Calculated properties

Task: estimate the r²SCAN+rVV10 result for Tl₃VO₆ [Cm, monoclinic].
Answer: net magnetic moment 0.00 μB/atom

Q: What does r2SCAN give for LiDySe2 [R-3m] (remark: 4f moments left out)?
A: The net magnetic moment is 0.00 μB/atom.